amorphous InGaZnO4 generated with a cooling rate of 270 K/ps, Ga atom (bonded to 4 O; 3.14 Å from the defect) at interstitial H (charge -1; as H on metal; nearest metals In at 1.8 Å, In at 2.8 Å, Zn at 3.1 Å, Ga at 3.1 Å and Zn at 3.3 Å) | LAK on r²SCAN geometries (remark: such values missed their lab check; a learned potential made the glass; usually not the lowest form at this charge) | ⁷¹Ga QCC (C_Q): -15.2 MHz